With DFT (r2SCAN), we obtain for substitutional Hg on the Al site in alpha-Al2O3 (spin magnetic moments of 1 and 0 μB in charge states -2 and -3, respectively) (remark: such barriers missed their lab check, and real ones can be far lower) a classical capture barrier from the configuration-coordinate curves (electron capture at charge -2) of 0.10 eV and a Marcus capture barrier (electron capture at charge -2) of 0.10 eV.
Calculations on the vacancy-S pair (V_Ga–S_O) in beta-Ga2O3 (on an Ga site with 4 O neighbours (mean 1.84 Å) and an O site with 4 Ga neighbours (mean 2.01 Å), total moment 1 μB at q = +2 and 0 μB at q = +1, metastable geometry at q = +2 and +1) with DD-r²SCAN (remark: it has rearranged away from the named sites; one charge is never the lowest (negative U); the same atoms are lower as another defect; the host also self-traps holes; from an extrapolated curve; such barriers missed their lab check, and real ones can be far lower) yield a classical capture barrier from the configuration-coordinate curves (hole capture at charge +1) of 0.31 eV.
Calculations on the O-N pair (O_i–N_Si) in diamond cubic Si (spin magnetic moments of 1 and 0 μB in charge states 0 and -1, respectively) with HISS (remark: such barriers missed their lab check, and real ones can be far lower) yield a classical capture barrier from the configuration-coordinate curves (electron capture at charge 0) of 0.01 eV, a Marcus capture barrier (electron capture at charge 0) of 0.01 eV and a Marcus capture barrier (hole capture at charge -1) of 0.98 eV.
Calculations on substitutional As on the O site in m-ZrO2 (O site in a shell of 3 Zr, mean radius 2.09 Å, charge states +6 and +5 with net moments of 1 μB and 0 μB respectively, the +6 state being metastable) with DFT (r2SCAN) (remark: it has rearranged away from the named sites; one charge is never the lowest (negative U); an unsure charge correction; one charge would lose its carrier to a band; the host also self-traps holes; such barriers missed their lab check, and real ones can be far lower) yield a classical capture barrier from the configuration-coordinate curves (hole capture at charge +5) of 0.69 eV.